Simulation summary

* Mg7ZnSn4 in No. 215: r²SCAN crystallographic density Dx 3.901 g/cm^3, average nearest-neighbor distance ⟨dNN⟩ 2.892 Å, a 6.712 Å, Sn-site bond length averaged over the 8 nearest neighbours 2.907 Å